{"compound": "F in place of Cu at a Σ5 symmetric tilt grain boundary in FCC Cu (boundary plane (310), tilt axis [001])", "system": "coverage of 1 F per 0.20 nm² of grain boundary, loaded in tension perpendicular to the boundary at 0 K without Poisson contraction, 40-site bicrystal supercell with a smallest lateral dimension of 3.6 Å and boundaries separated by 12 Å, strain referenced to the pristine bicrystal's length", "method": "DFT-r2SCAN", "distance between the Cu-F neighbours that the load stretches most (at 0% strain) [Å]": 2.12, "max. cavity radius r_max (to nearest nucleus, ε = 0%) [Å]": 2.0}